DFT results

Crystal & Case & Functional & Remark & Result \\
\hline
Fd-3m Ge with [Te_Ge] = 1.4×10²¹ cm⁻³ (3.12% of lattice sites) & neutral dopants in a periodic supercell, undoped r2SCAN lattice parameters, without SOC, CBM taken at L & HSE06 on r2SCAN geometries & not checked against measurements; the sampled k-points may miss some valleys & Fermi energy above the conduction band edge for jellium doping of the pure host to the same electron density 0.647 eV \\
InP:Te (F-43m, [Te] = 1.2×10²¹ cm⁻³, 6.25% of the P sublattice) & periodically repeated neutral impurity, at the pure host's r2SCAN+rVV10 lattice constants, SOC not included & LAK on r2SCAN geometries & not checked against measurements; the sampled k-points may miss some valleys & EF − EC 0.876 eV \\
ZnO:Al (P63mc, [Al] = 2.6×10²¹ cm⁻³, 6.25% of Zn sites) & periodic neutral impurities, r2SCAN lattice of the undoped host, spin-orbit coupling neglected & LAK on r2SCAN geometries & not checked against measurements & EF − EC 1.698 eV \\
F-43m 3C-SiC with As impurities filling 6.25% of the Si sites (N_As = 3.0×10²¹ cm⁻³) & periodic neutral impurities, r2SCAN lattice of the undoped host, spin-orbit coupling neglected & HSE06 on r2SCAN geometries & not checked against measurements & Fermi energy above the conduction band edge for jellium doping of the pure host to the same electron density 1.017 eV \\
P6_3mc GaN with a substitutional S_N concentration of 9.2×10²⁰ cm⁻³ (2.08% of N sites) & periodic neutral impurities, r2SCAN lattice of the undoped host, spin-orbit coupling neglected & LAK on r2SCAN geometries & not checked against measurements & EF − EC 1.119 eV \\
SnO2 (P42/mnm) doped on the Sn site at an atomic ratio Ta/(Ta+Sn) of 4.17% (1.1×10²¹ cm⁻³) & periodic neutral impurities, r2SCAN lattice of the undoped host, spin-orbit coupling neglected & r²SCAN & not checked against measurements; the Fermi level is uncertain & EF − EC 1.240 eV \\
tungsten-doped In2O3 (Ia-3) containing 9.5×10²⁰ cm⁻³ of substitutional W_In (3.12% of that sublattice) & r2SCAN cell dimensions of the dopant-free crystal, periodic neutral dopants on 6-coordinate sites with O ligands, local point group 2, spin-orbit effects excluded & LAK on r2SCAN geometries & not checked against measurements; another form is close in energy, and other methods may prefer it & EF − EC 1.144 eV \\
crystalline silicon (Fd-3m) with 2.3×10²⁰ cm⁻³ of antimony impurities occupying 0.463% of the lattice sites & periodic neutral impurities, r2SCAN lattice of the undoped host, spin-orbit coupling neglected & r²SCAN & not checked against measurements & EF − EC (rigid-band approximation, undoped host at the same electron concentration) 0.120 eV; g(EF) of the undoped host in the rigid-band model at equal electron concentration 3.1e+21 per eV per cm³ \\
SiGe (F-43m) with Sb on 3.12% of the Ge sites (7.3×10²⁰ cm⁻³) & ordered alloy, periodic array of neutral dopants, at the undoped r2SCAN lattice, no spin-orbit coupling & TASK on r2SCAN geometries & not checked against measurements & EF − EC (rigid-band approximation, undoped host at the same electron concentration) 0.237 eV; g(EF) of the undoped host in the rigid-band model at equal electron concentration 4.6e+21 per eV per cm³ \\
InAs (F-43m) with Si on 6.25% of the In sites (1.1×10²¹ cm⁻³) & periodic array of neutral dopants, at the undoped r2SCAN+rVV10 lattice, no spin-orbit coupling & HSE06 on r2SCAN geometries & not checked against measurements; the sampled k-points may miss some valleys & EF − EC 1.490 eV \\
GaN (P63mc) with O on 1.39% of the N sites (6.1×10²⁰ cm⁻³) & periodic array of neutral dopants, at the undoped r2SCAN lattice, no spin-orbit coupling & r²SCAN & not checked against measurements & EF − EC 0.947 eV \\
P6_3mc GaN with a substitutional S_N concentration of 6.1×10²⁰ cm⁻³ (1.39% of N sites) & periodic neutral impurities, r2SCAN lattice of the undoped host, spin-orbit coupling neglected & TASK on r2SCAN geometries & not checked against measurements & Fermi energy above the conduction band edge for jellium doping of the pure host to the same electron density 0.947 eV \\